crystal, space group, system, functional, calculated band gap [eV], experiment
K4Zr3Sn2S10, #5, -, HSE, 1.26, -
Cs5InS4, #82, -, HSE, 2.68, -
CaMgTe2, #122, -, HSE, 3.56, -
Ba2Pb, #225, -, r2SCAN+rVV10, 0.23, -
Mn3Fe2Se6, #21, -, HSE, 1.16, -
PaUTi, #187, -, r²SCAN, 0.00, -
LiLaSiO4, #9, -, r²SCAN, 5.58, -
CuGa2PN4, #82, -, r²SCAN, 1.14, -
Mg3CdS4, Pmn21, -, HSE, 3.87, -
Cu2Te, #166, -, rev-vdW-DF2, 0.00, "Cu2Te (phase not stated): optical gap = 1.04 eV (approximate value, optical)"
Na2Cu2ZrS4, #12, -, DD-r2SCANH with spin-orbit coupling, 0.84, -
Cs2RbHgF6, #225, -, HSE, 1.05, -
V5Mo3MnSn, Cm, -, GGA-PBE, 0.00, -
Cs2NaIrI6, #225, -, G0W0 with spin-orbit coupling, 2.19, -
LiGdF4, #88, -, r2SCAN+rVV10, 6.60, -
ScGa4, #74, -, r²SCAN, 0.00, -
TiPd, #63, -, r²SCAN, 0.00, -
Hf4B2Te3, #160, -, r2SCAN+rVV10, 0.00, -
BaSrSnS4, #40, -, r2SCAN+rVV10, 2.93, -
Ba3Au2O6, #12, -, DD-r2SCANH with spin-orbit coupling, 3.87, -
InSe, #12, -, vdW-DF3-opt2, 0.44, "InSe (phase not stated): band gap = 1.3 eV (298 K, direct, bulk)"
K3TaSe5, #4, no spin, r2SCAN+rVV10, 0.00, -
Na2HgSe2, P3m1, -, r2SCAN+rVV10, 0.22, -
Na2(OH)2·H2O, Amm2, -, r2SCAN+D3, 4.21, -